When In2Al3P3As2 (Imm2) is calculated with r2SCAN+D3(BJ)-ATM, the calculated band gap is 1.64 eV.
When an InSnBr3(11-20) slab (R-3) (7.8 Å slab) is calculated with HSE, the calculated band gap is 2.51 eV.
We ran HSE12 on Fe8N (I4/mmm) and found that its calculated band gap is 0.00 eV.
When a Ta3Cu2Al3(11-20) slab (P3m1) (10.9 Å slab) is calculated with HISS, the calculated band gap is 0.00 eV.
When a Ga3AlN4(11-20) slab (R3m) (4.7 Å slab) is calculated with GGA-PBEsol, the calculated band gap is 1.34 eV. In experiments on Al0.25Ga0.75N (alloy, amorphous), the optical gap is 4.1 eV (film, from transmission cutoff near 300 nm, UV-visible transmission).
When the (110) surface of TaNbMoMn (P4mm) (6.6 Å film) is calculated with HSE, the calculated band gap is 0.00 eV.
We ran HSE on Cs2La2SnPbF12 (P3) and found that its calculated band gap is 5.48 eV.
We ran HSE on a NiCu4(110) slab (I4/m) (11.9 Å slab) and found that its calculated band gap is 0.00 eV. Measurements on bulk Cu0.8Ni0.2 (alloy) find a band gap of 0 eV (metallic, no gap).
We ran vdW-DF-C09 on SrCaPt2SiGe5 (Amm2) and found that its calculated band gap is 0.00 eV.
When InAl2Ga2Sb5 (Imm2) is calculated with r2SCANh, the calculated band gap is 1.18 eV.
We ran AM05 on a BaPt2Zn2(100) slab (I4/mmm) (4.3 Å slab) and found that its calculated band gap is 0.00 eV.
When a sheet of Hf2Zr2S7Se (Cm) (2 layers) is calculated with HSE12 (remark: doubtful: the k-mesh, or the interpolation on it, may be too coarse), the calculated band gap is 2.02 eV.
When the (100) surface of ScInCrF6 (C2) (8.7 Å film) is calculated with HSE, the calculated band gap is 4.00 eV.
We ran GGA-PBEsol on PtAl3 (Pnma) and found that its calculated band gap is 0.00 eV.
We ran HSE on Rb2KAt3 (P-3m1) and found that its calculated band gap is 3.85 eV.
When GaAl5As4Sb2 (Cm) is calculated with GGA-PBEsol, the calculated band gap is 0.00 eV.